DFT results

compound & symmetry & system & theory & remark & result & expt. \\
\hline
a free-standing (110) film of 4 cation layers cut from polar orthorhombic (Pca21) ZrO2 & - & polar axis c, bare & one-shot HSE06 on r2SCAN+rVV10 orbitals and geometries & not checked against measurements; it may have no barrier to the lower form; only metastable & specific surface energy (mean of both faces) 1.5 J/m2; E_rel (reference: bulk monoclinic P21/c) 906.3 meV per cation & - \\
Ti & P63/mmc & (0001) surface, unreconstructed & PBEsol & not checked against measurements & specific surface energy 2.2 J/m2 & Ti (Im-3m): mean surface energy 1.7 J/m² (high temperature, near melting point) \\